First-principles data

| compound | space group | method | ΔH_f [eV/atom] |
|---|---|---|---|
| MoRu2Cu | Fm-3m | DFT-r2SCAN | 0.12 |